Computed values

compound & space group & system & theory & adsorption energy of CO by r2SCAN [eV] \\
\hline
TaIrZn & Cmcm & (130) surface & DFT (r2SCAN) & -1.93 \\